Computed values

Ca2Cu3MgSn4 (C222, orthorhombic), lithium dopant on a copper site (8-fold site), 1/9 substitution by AM05 → density of states within about 0.4 eV of the Fermi level 0.376 states/eV per atom
Mg3Pt7 (100) (C2/m, monoclinic), 20.8 Å thick layer by HISS (remark: doubtful: it includes the strain energy of another functional's geometry) → surface energy 1.55 J/m²
EuI2 (001) (Pbca, orthorhombic), 8.1 Å thick layer by PBEsol → surface energy 0.32 J/m²
C3Ge2Si3 (Amm2, orthorhombic), neutral vacant carbon site (site 1 of 2), 32-atom supercell by PBEsol → mean outward shift of the defect site's first shell of neighbours -0.213 Å, largest shift of a host atom 1.508 Å
BaO3Sn (Imma, orthorhombic), sodium dopant on a barium site, 1/6 substitution by PBEsol → lattice constant a 5.816 Å, lattice constant b 8.218 Å, lattice constant c 5.819 Å, mean distance from the doped site to its 12 nearest neighbours 2.941 Å, change in volume per atom -0.747 %
ordered Mg0.5Zn0.5Se (Cmmm, orthorhombic) by WC → formation energy -0.88 eV per atom
BeCd2SeTe3Zn (Cm, monoclinic) by PBEsol → formation energy -0.39 eV per atom
Fe2Pt9Sc (P4/mmm, tetragonal) by PBEsol+DMFT (remark: not the ground state) → largest lasting moment of a d shell in the paramagnet 2.922 μB, largest instantaneous moment of a d shell 3.053 μB
Rh5Ti (100) (Cmmm, orthorhombic), 7.6 Å thick layer by r²SCAN → density of states within about 0.2 eV of the Fermi level 1.264 states/eV per atom
FeHfNiSi2 (I-4m2, tetragonal) by r²SCAN → volume 13.3 Å³ per atom
AsCuO2, neutral vacant copper site in a sheet, 32-atom supercell by PBEsol → calculated widest gap near the Fermi level 2.260 eV, calculated gap between filled and empty levels 0.000 eV
Ag2LaSi2 (100) (I4/mmm, tetragonal), 4.3 Å thick layer by HSE06 → calculated band gap 0.00 eV
Cs2AgFeCl6 (Fm-3m), (110) surface, 14.3 Å film by HSE06 (remark: not the ground state) → ionization potential 7.09 eV
Pt2Si2Zr (100) (P4/nmm, tetragonal), 7.8 Å thick layer by r²SCAN → mean distance to the nearest neighbour 2.455 Å, distance between the film's outermost nuclei 6.186 Å, shortest distance between two atoms 2.327 Å
Zr2TiNbN4 (P4mm) by r²SCAN → formation energy -1.70 eV per atom
Ag5In2Sn2 (010) (P-1, triclinic), 10.2 Å thick layer by HISS → calculated band gap 0.00 eV